Q: What does DFT-PBEsol give for Nb_Ti in tetragonal TiRuPtAl [P4mm] (1 out of 8)?
A: The mean density of states in a window of roughly ±0.4 eV centred on E_F is 0.652 states/eV per atom.

Task: estimate the WC result for tetragonal PtNi2Cu3Al6 [I4mm].
Answer: mean density of states in a window of roughly ±0.4 eV centred on E_F 0.270 states/eV per atom